Simulation summary

When an ordered alloy with C on 1 of 16 Si sites in Si (Fd-3m) (neutral Si15C cell of symmetry F-43m, in tension along [111], other stresses relaxed) is calculated with DFT-r2SCAN (remark: the structure may change to another form before the highest stress; on a k-mesh that may miss the band edges), the calculated band gap (from the highest filled to the lowest empty level, so zero if the guest adds carriers, at 20% tensile strain) is 0.00 eV, the calculated band gap (from the highest filled to the lowest empty level, so zero if the guest adds carriers, at 22.5% tensile strain) is 0.00 eV and the calculated band gap (from the highest filled to the lowest empty level, so zero if the guest adds carriers, at 25% tensile strain) is 0.00 eV. We ran DFT-r2SCAN on cubic InP (No. 216) (in compression along [100], other stresses relaxed) (remark: on a k-mesh that may miss the band edges) and found that its calculated band gap (at 10% compressive strain) is 0.75 eV, its calculated band gap (at 12% compressive strain) is 0.70 eV, its calculated band gap (at 14% compressive strain) is 0.62 eV, its calculated band gap (at 16% compressive strain) is 0.39 eV, its calculated band gap (at 18% compressive strain) is 0.15 eV and its calculated band gap (at 20% compressive strain) is 0.00 eV. When an ordered alloy with boron at a site fraction x = 1/6 on the aluminum sublattice of AlN (No. 186) (wurtzite structure, neutral Al5BN6 cell of symmetry P31m, in tension along [0001], other stresses relaxed) is calculated with HSE06 on r2SCAN geometries (remark: on a coarse k-mesh that may miss the band edges), the band gap (from the highest filled to the lowest empty level, so zero if the guest adds carriers, at r2SCAN's highest stress) is 5.17 eV. We ran HSE06 on r2SCAN geometries on LiNbO3 (R3c) (LiNbO3-type structure, in uniaxial strain normal to (10-10), lateral lattice held) (remark: on a coarse k-mesh that may miss the band edges) and found that its band gap (at r2SCAN's highest stress) is 4.56 eV.